With HSE06 on r2SCAN geometries, we obtain for a Ga atom (bonded to 4 O at 1.82 to 1.86 Å) in a-Ga2O3 (defect-free, melt-quenched sample 7) (remark: such values missed their lab check; a learned potential made the glass; the sign means little, as η is near 1) a ⁷¹Ga quadrupolar coupling constant C_Q of 11.3 MHz.
With LAK on r2SCAN geometries, we obtain for a Ga atom (bonded to 5 O; 2.40 Å from the defect) at interstitial H (charge +1; as a hydroxyl; nearest metals Ga at 2.4 Å, Ga at 2.5 Å, Ga at 2.7 Å, Ga at 2.7 Å and In at 3.5 Å) in amorphous oxide of In and Ga in the atomic ratio 1:5 (remark: such values missed their lab check; a learned potential made the glass; includes a lasting rearrangement of the glass) a ⁷¹Ga quadrupolar coupling constant C_Q of -15.3 MHz.